Calculated properties

hydrogenated silicon-rich silicon nitride (SRN, a-SiN:H, H atomic fraction 13%) represented by Si52N56H16, reaction Si-Si + NH3 → Si-NH2 + H-Si of one molecule with one Si-Si bond, one typical site, d(Si–Si) = 2.36 Å, attacked Si coordination 1 H + 2 N + 1 Si, leaving Si coordination 3 N + 1 Si, angles to the bond at the leaving atom 104°, 107°, 116°; transition-state theory on r²SCAN+rVV10 (remark: not checked against measurements; the glass is a bond-switching model; no tunnelling or back reaction); common logarithm of the preexponential factor A in s⁻¹ (T = 900 °C, zero-point contribution included) 13.6
borophosphosilicate glass with a 3:2:14 molar ratio of boron to phosphorus to silicon (model composition Si28B6P4O75), reaction Si-O + HBr → Si-Br + H-O of one molecule with one Si-O bond, representative scissile bond of 1.62 Å, attacked Si center 4-fold coordinated by O, departing O 2-fold by Si with a bond angle of 142°; transition-state theory on r²SCAN+rVV10 (remark: not checked against measurements; the glass is a bond-switching model; rough, as the saddle's unstable mode wasn't resolved; the attacked bond doesn't fully break; no tunnelling or back reaction); common logarithm of the preexponential factor A in s⁻¹ (T = 25 °C, zero-point contribution included) 11.5; base-10 logarithm of the unimolecular rate constant in s⁻¹ for reaction of the pre-reactive complex at 400 °C -4.4; log₁₀ of the pseudo-first-order rate constant per bond in s⁻¹, in equilibrium with gas at 1 bar and 400 °C -8.0; common logarithm of the preexponential factor A in s⁻¹ (T = 400 °C, zero-point contribution included) 11.8; base-10 logarithm of the unimolecular rate constant in s⁻¹ for reaction of the pre-reactive complex at 900 °C 2.6; log₁₀ of the pseudo-first-order rate constant per bond in s⁻¹, in equilibrium with gas at 1 bar and 900 °C -2.5
GeSe2 in the amorphous state, reaction Ge-Se + NH3 → Ge-NH2 + H-Se of one molecule with one Ge-Se bond, single 2.4 Å bond picked for low TS energy, attacked Ge 4-fold coordinated by Se, leaving Se 2-fold coordinated by Ge, bond angle at that Se 79°; transition-state theory on r²SCAN+rVV10 (remark: not checked against measurements; a learned potential made the glass; a higher saddle may lie on the way; no tunnelling or back reaction); common logarithm of the preexponential factor A in s⁻¹ (T = 25 °C, zero-point contribution included) 15.2; base-10 logarithm of the unimolecular rate constant in s⁻¹ for reaction of the pre-reactive complex at 400 °C 8.0; log₁₀ of the pseudo-first-order rate constant per bond in s⁻¹, in equilibrium with gas at 1 bar and 400 °C 4.0; common logarithm of the preexponential factor A in s⁻¹ (T = 400 °C, zero-point contribution included) 13.9; base-10 logarithm of the unimolecular rate constant in s⁻¹ for reaction of the pre-reactive complex at 900 °C 10.2; log₁₀ of the pseudo-first-order rate constant per bond in s⁻¹, in equilibrium with gas at 1 bar and 900 °C 5.0
CH2-bridged OSG (SiCOH) with CH2 at 25% of the bridging sites (modeled as Si32C16O48H32), reaction Si-O + H2S → Si-SH + H-O of one molecule with one Si-O bond, one site picked for a low-lying product, d(Si–O) = 1.62 Å, ∠Si–O–Si = 131°, attacked Si bound to 4 O, leaving O to 2 Si; transition-state theory on r²SCAN+rVV10 (remark: not checked against measurements; the glass is a bond-switching model; no tunnelling or back reaction); common logarithm of the preexponential factor A in s⁻¹ (T = 900 °C, zero-point contribution included) 11.2